Simulation summary

At the r²SCAN+D4 level, alpha-hafnium nitride bromide shows a m_h* along the lightest direction of 0.36 mₑ, a splitting between the top two valence bands at the VBM of 0.65 eV and a mean valence-band hole mass parallel to the layers of 0.43 mₑ.

At the a calculation of effective masses (r²SCAN on HSE06's structure, without spin-orbit coupling) level, KInO₂ (space group R-3m) shows a m_h* along the lightest direction of 1.61 mₑ, a m_h* along the heaviest direction of 5.84 mₑ, a splitting between the top two valence bands at the VBM of 0.15 eV, a smallest vertical gap to the next band up among states near the conduction band edge of 3.66 eV and a minimum VB1–VB2 splitting over states near the VBM of 0.00 eV.